BaRhCu2 (R3m), neutral Rh-on-Cu antisite (site 2 of 2), 32-atom cell, from the pure elements by HSE06 (remark: doubtful: it includes the strain energy of another functional's geometry) -> ΔE_f -0.19 eV
ordered Sn₀.₆Si₀.₄ (Cm, No. 8), neutral Sn monovacancy (site 1 of 6), 30-atom cell, Si-rich by SevenNet-l3i5 (machine-learned potential) -> ΔE_f 0.96 eV
Ti₅InBi₂ (C2/c, No. 15), neutral Bi monovacancy, 32-atom cell, from the pure elements by HSE06 (remark: doubtful: it includes the strain energy of another functional's geometry) -> ΔE_f 1.93 eV
HfNi2ZnAl4 (I4/mmm), neutral Hf vacancy, 32-atom cell, from the pure elements by r2SCAN -> ΔE_f 2.72 eV
FrSrF₃ (Pm-3m, No. 221), neutral Sr monovacancy, 35-atom cell, from the pure elements by HSE06 (remark: doubtful: it includes the strain energy of another functional's geometry) -> ΔE_f 15.44 eV
Fe₄RhPt (F-43m, No. 216), neutral Rh-on-Pt antisite, 24-atom cell, from the pure elements by PBEsol -> ΔE_f 0.49 eV
ordered Cs₀.₅Rb₀.₅MgBi (P4mm, No. 99), neutral Rb-on-Cs antisite, 48-atom cell, from the pure elements by r2SCAN -> ΔE_f 0.03 eV
Nb₃V₂C₂N₃ (P3m1, No. 156), neutral C monovacancy (next to 3 Nb and 3 V), 40-atom cell, from the pure elements by r²SCAN+SOC (remark: doubtful: it includes the strain energy of another functional's geometry) -> ΔE_f 1.42 eV
TiBr2I (Amm2), neutral O interstitial, 32-atom cell, from the pure elements by HSE06+D3(BJ) (remark: doubtful: it includes the strain energy of another functional's geometry) -> ΔE_f -1.87 eV
Ba₃Sr₂Sb₃ (P6₃/mcm, No. 193), neutral Ba-on-Sr antisite, 32-atom cell, from the pure elements by r2SCAN -> ΔE_f -0.10 eV
Hf2PdNi3Al2 (P-4m2), neutral Al-on-Hf antisite, 32-atom cell, from the pure elements by LDA (remark: doubtful: it includes the strain energy of another functional's geometry) -> ΔE_f 0.66 eV
NbRhSi (Pnma, No. 62), neutral Nb-on-Rh antisite, 24-atom cell, from the pure elements by r²SCAN+SOC (remark: doubtful: it includes the strain energy of another functional's geometry) -> ΔE_f 2.17 eV
Bi2Se3 (R-3c), neutral Bi-on-Se antisite, 30-atom cell, Se-rich by HSE06 (remark: doubtful: it includes the strain energy of another functional's geometry) -> ΔE_f 2.87 eV
ordered Hg₀.₂Zn₀.₈Se₀.₄Te₀.₆ (Cm, No. 8), neutral Se monovacancy (next to 1 Hg and 3 Zn), 30-atom cell, from the pure elements by r²SCAN+rVV10 -> ΔE_f 1.93 eV
Ba₂CdSe₂F₂ (P-4m2, No. 115), neutral interstitial Ba, 28-atom cell, from the pure elements by PBEsol+D3(BJ) (remark: doubtful: it includes the strain energy of another functional's geometry) -> ΔE_f -0.72 eV
ordered In₀.₅Al₀.₅O (R-3m, No. 166), neutral In monovacancy, 28-atom cell, from the pure elements by AM05 (remark: doubtful: it includes the strain energy of another functional's geometry) -> ΔE_f 2.58 eV
Nb₁₄WPt (Cmmm, No. 65), neutral C at an interstitial site, 32-atom cell, from the pure elements by N12 (remark: doubtful: it includes the strain energy of another functional's geometry) -> ΔE_f -0.71 eV
Zr₂RhNiCu₂In₂ (P-4m2, No. 115), neutral In-on-Ni antisite, 32-atom cell, from the pure elements by PBEsol -> ΔE_f 1.23 eV
NaAgCl₆ (P-1, No. 2), neutral Cl monovacancy (3-fold site), 32-atom cell, from the pure elements by r²SCAN+D3(BJ) (remark: doubtful: it includes the strain energy of another functional's geometry) -> ΔE_f 1.09 eV
Zr4C3P (R-3m), neutral Zr vacancy (3-fold site), 32-atom cell, from the pure elements by PBEsol -> ΔE_f 6.82 eV
ordered Sn₀.₁₂₅Ge₀.₇₅Si₀.₁₂₅ (Cm, No. 8), neutral Ge monovacancy (site 10 of 12), 48-atom cell, from the pure elements by optB86b-vdW (remark: doubtful: it includes the strain energy of another functional's geometry) -> ΔE_f 0.17 eV
ordered In₀.₅Ga₀.₁₂₅Al₀.₃₇₅N (Cm, No. 8), neutral N monovacancy (site 3 of 8), 32-atom cell, from the pure elements by rVV10 (remark: doubtful: it includes the strain energy of another functional's geometry) -> ΔE_f 3.84 eV
AgCu₃Zn₄ (P4/mmm, No. 123), neutral Zn monovacancy, 32-atom cell, from the pure elements by r2SCAN (remark: doubtful) -> ΔE_f 1.13 eV
TaWSi (Pnma, No. 62), neutral Ta-on-Si antisite, 24-atom cell, from the pure elements by r2SCAN -> ΔE_f 3.57 eV
CdZn₂SeTe₂ (C222, No. 21), neutral Li at an interstitial site, 24-atom cell, from the pure elements by PET-OMat-S+D3(BJ) (machine-learned potential) -> ΔE_f -0.83 eV
Mg₃Sc₄Rh (P4/mmm, No. 123), neutral Sc monovacancy (13-fold site), 32-atom cell, from the pure elements by optB86b-vdW (remark: doubtful: it includes the strain energy of another functional's geometry) -> ΔE_f 1.90 eV
Zn₇S₆Te (R3m, No. 160), neutral S monovacancy (site 4 of 6), 42-atom cell, from the pure elements by r²SCAN+D3(BJ)-ATM+SOC (remark: doubtful: it includes the strain energy of another functional's geometry) -> ΔE_f 4.40 eV
ZrRu₆P₄ (P-6m2, No. 187), neutral Ru monovacancy (4-fold site), 33-atom cell, from the pure elements by SOGGA (remark: doubtful: it includes the strain energy of another functional's geometry) -> ΔE_f 1.95 eV
SrMg₅Bi₄ (P-3m1, No. 164), neutral Bi monovacancy (4-fold site), 40-atom cell, from the pure elements by LDA (remark: doubtful: it includes the strain energy of another functional's geometry) -> ΔE_f 2.74 eV
vacancy-ordered double perovskite potassium hexachlorotitanate(IV), neutral Cu at an interstitial site, 36-atom cell, from the pure elements by r2SCAN -> ΔE_f 1.04 eV
elpasolite cesium sodium lanthanum chloride, neutral interstitial Cl, 30-atom cell, from the pure elements by PBEsol (remark: doubtful: the cell's symmetry or starting geometry may have kept it from a lower structure) -> ΔE_f 1.15 eV
In₆TeS₂Se₃ (Cm, No. 8), neutral In monovacancy (site 2 of 6), 36-atom cell, from the pure elements by PET-OMAD-S+D3(BJ) (machine-learned potential) -> ΔE_f 1.68 eV